Computed values

According to HSE06, La on Al's site next to interstitial H in alpha-Al2O3 (space group R-3c) (charge 0, spin 1/2, about C1 symmetry, nucleus: La with 9 O at 2.14 to 2.89 Å and 1 H at 2.82 Å, part of the defect, 2.82 Å from the atom with the most spin) (remark: this charge is never the stable one; the isotropic part lacks core polarization) has an A_iso(¹³⁹La) of -11.1 MHz and an anisotropic ¹³⁹La hyperfine coupling constant b (A∥ = a + 2b) of -0.81 MHz. According to r2SCAN, an In atom (with a share of the trapped electrons; neighbours O at 2.15, 2.24, 2.24 and 2.34 Å; nearest metal In at 3.10 Å; 3.28 Å from the defect) at interstitial H (charge -1; as a hydroxyl; nearest metals In at 2.5 Å, In at 2.6 Å, In at 2.6 Å, In at 2.7 Å and In at 3.0 Å) in amorphous In2O3 (remark: a learned potential made the glass; it may ionize in a larger cell; metals trap two of the electrons, and in HSE06 such forms are almost never as stable as charge +1; includes a lasting rearrangement of the glass) has a sphere-projected s population difference for the same atom (defective minus defect-free) of 0.16. At the optB88-vdW//rev-vdW-DF2 level, Ni(CO)4 on CH3-precovered (5.7 nm⁻²) Ni-terminated δ-Ni2Si(100), b<a<c (periodic surface cell of 1.05 square nanometres) (remark: a rough estimate, and no saddle; the path's top lies elsewhere) shows a penetration energy of the molecule through the preadsorbed layer vs. gas phase of 0.22 eV. According to PBEsol on HSE06 geometries, a Mn_B center in zinc-blende boron nitride (charge +2, spin 1, about Td symmetry, nucleus: Mn with 4 N at 1.73 Å, part of the defect and with the most spin) (remark: transition-metal guests' couplings missed their lab check; the orbital term is left out, and may be large) has an isotropic part of the manganese-55 hyperfine interaction of -69.8 MHz and a dipolar part T of the ⁵⁵Mn hyperfine interaction (A∥ = a_iso + 2T) of 0.00 MHz. At the r²SCAN+rVV10//rev-vdW-DF2 level, the reaction Ir(CH2CHCHCH2)(Cp)* → Ir(CH2CHCHCH2)* + (Cp)* on Ir(211) (remark: the same calculation in rev-vdW-DF2 missed its lab check; DFT didn't follow the whole path) shows an activation energy from the adsorbed reactant of 0.05 eV and a transition-state energy relative to the gas-phase reactant of -5.06 eV. According to r²SCAN with semicore states, an O atom (bonded to 3 Ga at 1.83 to 1.88 Å) in a-GaZnO (Ga:Zn = 1:2) (quenched sample no. 3, free of defects) (remark: such values missed their lab check; a learned potential made the glass) has an electric quadrupole coupling constant C_Q of the O-17 nucleus of 5.25 MHz. At the r2SCAN level, N diffusion along the coincidence interface of Ru(0001) with Ti(0001) (surface cell ratio 16:13, misorientation 13.9°, Ti strain ε1 = 2.2%, ε2 = 2.2%) (remark: this method missed its lab check; an idealized interface) shows a relative energy of substitutional N, referenced to the most stable N state there of 2.43 eV. According to PW6B95-D3(BJ)//ωB97X-D3(BJ), the reaction of Hf(OH)2I2 with H2O to form Hf(OH)3I and HI in the gas phase (remark: the same calculation in ωB97M-V missed its lab check on activation energies) has an activation enthalpy at 298 K relative to the separated reactants on the singlet surface of 23.4 kJ/mol.